HCOOH adsorbed on Si(111) with monolayer CH3 termination of the top Si atoms, intact molecule, surface coverage 0.87 nm^-2 | rev-vdW-DF2//r2SCAN+rVV10 (remark: not checked against measurements) | adsorption energy (negative if bound): -0.19 eV
isolated CO molecule on unsupported graphene with a V_10 pore (two fused hexagons removed) terminated by 8 H atoms, one per edge atom | HSE06-D3(BJ) on r2SCAN+rVV10 geometries (remark: r2SCAN+rVV10 missed its lab check on the few such cases measured; partly strain, at r2SCAN+rVV10's lattice constant) | energy at the top of the permeation barrier, measured from the gas-phase level: 0.318 eV | activation energy for permeation from the physisorbed state: 0.47 eV
unsupported ultrathin film of rutile-phase SnO2 (P42/mnm) consisting of 6 cation planes parallel to (101), O-to-N exchange at 3:2, 1× per face per 27 Å² cell | r2SCAN+rVV10 (remark: not checked against measurements) | surface stress along the 4.75 Å cell edge (tensile positive): -5.46 N/m | surface stress ⊥ 4.75 Å cell edge (+ tensile, − compressive): 1.87 N/m | abs. shear surface stress (along the 4.75 Å cell axis): 0.69 N/m
single gas-phase pair of neutral Fe and Rh atoms, lowest-lying state found, unrestricted orbitals | scalar-relativistic LDA (remark: unlike r2SCAN's) | number of unpaired electrons (n_α − n_β) at r = 0.9 Å: 1 | number of unpaired electrons (n_α − n_β) at r = 1.4 Å: 1
aqueous conversion of [MoOCl2(H2O)3] (distorted octahedral, singlet) to [MoCl2(OH)2(H2O)2] (octahedral, triplet), equation balanced using liquid H2O | LC-ωPBE-D3(BJ)/SMD//B3LYP-D4 with no outer waters (remark: not checked against measurements) | standard Gibbs energy difference (products − reactants) at 25 °C: -14.1 kJ mol⁻¹
amorphous In-Ga oxide (In:Ga = 3:1), H atom (neighbours In at 1.96 Å (which has 5 O), In at 2.05 Å (5 O), In at 2.25 Å (5 O); nearest O at 2.69 and 2.73 Å) at an O vacancy holding one H (charge +1; as H on metal; the missing O was bonded to 3 In and 1 Ga; nearest metals In at 2.0 Å, In at 2.2 Å, In at 2.3 Å, Ga at 2.9 Å and In at 3.7 Å) | LAK on r2SCAN geometries (remark: such values missed their lab check, which had only other elements; a learned potential made the glass) | C_Q(²H): -0.032 MHz | asymmetry parameter of the nuclear quadrupole interaction: 0.79
O interstitial in amorphous InGaZnO4 (cooling rate 3 K/ps), at a site where it rests at charge 0 as a peroxide ion, with O bonded to Zn at 1.97 Å, Ga at 2.11 Å, In at 2.29 Å, and O bonded to Zn at 2.08 Å, Zn at 2.14 Å | HISS (remark: a learned potential made the glass; not checked against measurements, and a related check on crystals missed; a single hole may be bound too weakly; one site in one model) | (−/2−) charge transition level below the CBM: 1.72 eV | (−/2−) charge transition level above the VBM: 1.77 eV
gas-phase reaction SiF3(NEtMe) → SiF3(NHMe) + C2H4 | CCSD(T)//PBE0-D3(BJ) (remark: not checked against measurements) | one-step enthalpy of the transition state relative to the reactants at 298 K: 313.2 kJ mol⁻¹